DFT results

Within HSE06, Lu2C (P-3m1) (remark: doubtful: it includes the strain energy of another functional's geometry) is found to have a formation enthalpy of -0.41 eV/atom.
CaMg2N2O8 (P-3) was studied in HSE06, where its formation enthalpy equals -1.30 eV/atom.